DFT results

amorphous 5:1:6 indium-gallium-zinc oxide, metal atom (of those within 4 Å) whose 1s level changes most at interstitial H (charge +1) by r2SCAN ΔSCF (remark: not checked against measurements; a learned potential made the glass; some sites include a lasting rearrangement of the glass) => dispersion (1 s.d.) of indium 3d core-level shifts among the 13 such sites occupied by indium 0.28 eV
amorphous ternary oxide containing indium and gallium in a mole ratio of 1 to 2, metal with a share of the trapped electrons at interstitial H (charge -1; with two electrons trapped on metals) by HSE06 ΔSCF on r2SCAN geometries (remark: not checked against measurements; a learned potential made the glass; some sites may ionize in a larger cell; some sites aren't minima in HSE06; most sites include a lasting rearrangement of the glass; most sites are probably less stable than at charge +1) => dispersion (1 s.d.) of indium 3d core-level shifts among the 40 such sites occupied by indium 0.28 eV
amorphous ternary oxide containing indium and gallium in a mole ratio of 1 to 5, metal with a share of the trapped electrons at an O vacancy holding one H (charge -1; with two electrons trapped on metals) by HSE06 ΔSCF on r2SCAN geometries (remark: not checked against measurements; a learned potential made the glass; some sites may ionize in a larger cell; some sites include a lasting rearrangement of the glass; most sites are probably less stable than at charge +1) => dispersion (1 s.d.) of indium 3d core-level shifts among the 13 such sites occupied by indium 0.32 eV
amorphous 2:2:1 indium-gallium-zinc oxide, metal with a share of the trapped electrons at interstitial H (charge -1; with two electrons trapped on metals) by r2SCAN ΔSCF (remark: not checked against measurements; a learned potential made the glass; some sites may ionize in a larger cell; some sites aren't minima in HSE06; some sites include a lasting rearrangement of the glass; most sites are probably less stable than at charge +1) => dispersion (1 s.d.) of indium 3d core-level shifts among the 40 such sites occupied by indium 0.23 eV
amorphous 1:2:1 indium-gallium-zinc oxide, nearest metal to an H on metal at an O vacancy holding one H (charge -1; with two electrons trapped on metals) by r2SCAN ΔSCF (remark: not checked against measurements; a learned potential made the glass; some sites may ionize in a larger cell; most sites are probably less stable than at charge +1) => dispersion (1 s.d.) of indium 3d core-level shifts among the 4 such sites occupied by indium 0.09 eV
amorphous 2:1:1 indium-gallium-zinc oxide, nearest metal to an H on metal at an O vacancy holding one H (charge +1) by HSE06 ΔSCF on r2SCAN geometries (remark: not checked against measurements; a learned potential made the glass; some sites include a lasting rearrangement of the glass) => dispersion (1 s.d.) of indium 3d core-level shifts among the 9 such sites occupied by indium 0.23 eV, dispersion (1 s.d.) of zinc 2p core-level shifts among the 7 such sites occupied by zinc 0.22 eV
amorphous In2O3, metal atom (of those within 4 Å) whose 1s level changes most at an O vacancy (charge +2) by LAK ΔSCF on r2SCAN geometries (remark: not checked against measurements; a learned potential made the glass; some sites aren't minima in HSE06; some sites include a lasting rearrangement of the glass) => dispersion (1 s.d.) of indium 3d core-level shifts among the 29 such sites occupied by indium 0.25 eV